DFT results

According to HSE06, the (100) surface of LaMnRuP2 (I-4m2) (6.0 Å film) has a density of states within about 0.2 eV of the Fermi level of 0.351 states/eV per atom, a spin polarisation near the Fermi level of 19.96 % and a largest spin moment on one atom of 3.632 μB.
According to r²SCAN, the (010) Sr₂Ni₂As₂N surface (No. 12) (7.9 Å thin film) has a density of states within about 0.2 eV of the Fermi level of 0.415 states/eV per atom.
According to r²SCAN, IrNi₅ (No. 12) has a density of states within about 0.2 eV of the Fermi level of 1.112 states/eV per atom, a spin polarisation near the Fermi level of -69.11 % and a largest spin moment on one atom of 0.876 μB.
According to HSE06, BaTiRhP₂ (No. 119) has a density of states within about 0.2 eV of the Fermi level of 0.278 states/eV per atom.
At the N12 level, a (001) film of LaPd4Sn6 (about 10 Å thick (on the ordered crystal's own axes), with Pb for the outermost Sn) shows a density of states within about 0.2 eV of the Fermi level of 0.481 states/eV per atom.
At the r²SCAN level, Zr3RuFe2 (P4/mmm) shows a density of states within about 0.2 eV of the Fermi level of 0.724 states/eV per atom, a spin polarisation near the Fermi level of -34.17 % and a largest spin moment on one atom of 1.912 μB.
At the r²SCAN level, the (112̄0) NbPtCu surface (No. 187) (10.8 Å thin film) shows a density of states within about 0.2 eV of the Fermi level of 0.823 states/eV per atom.
At the HSE06 level, IrPd₂Sn₄ (No. 166) shows a density of states within about 0.2 eV of the Fermi level of 0.283 states/eV per atom.